Simulation summary

We ran HSE06 on r²SCAN geometries on a Ga atom (bonded to 4 O; 3.28 Å from the defect) at an O vacancy (charge 0; the missing O was bonded to 3 Ga; nearest metals Ga at 1.6 Å, Ga at 1.7 Å, Ga at 2.3 Å, Ga at 3.2 Å and Ga at 3.3 Å) in amorphous Ga-Zn oxide (Ga:Zn = 5:1) (remark: such values missed their lab check; a learned potential made the glass; includes a lasting rearrangement of the glass) and found that its ⁷¹Ga quadrupole coupling constant (C_Q) is -20.9 MHz. When a Ga atom (bonded to 4 O; 3.33 Å from the defect) at interstitial H (charge -1; as a hydroxyl; nearest metals Ga at 2.4 Å, Ga at 2.5 Å, In at 2.5 Å, Ga at 3.3 Å and Ga at 3.5 Å) in a-InGaZnO (In:Ga:Zn = 1:4:1) is calculated with HSE06 on r²SCAN geometries (remark: such values missed their lab check; a learned potential made the glass; the structure isn't a minimum in HSE06; metals trap two of the electrons, and in HSE06 such forms are almost never as stable as charge +1; includes a lasting rearrangement of the glass), the ⁷¹Ga quadrupole coupling constant (C_Q) is 19.8 MHz. We ran LAK on r²SCAN geometries on a Ga atom (bonded to 5 O; to 4 O without the defect; 3.50 Å from the defect) at an O vacancy holding one H (charge +1; as H on metal; the missing O was bonded to 3 Ga; nearest metals Ga at 1.7 Å, Ga at 1.9 Å, Ga at 2.3 Å, Ga at 3.0 Å and Ga at 3.7 Å) in amorphous Ga2O3 (remark: such values missed their lab check; a learned potential made the glass) and found that its ⁷¹Ga quadrupole coupling constant (C_Q) is -20.8 MHz.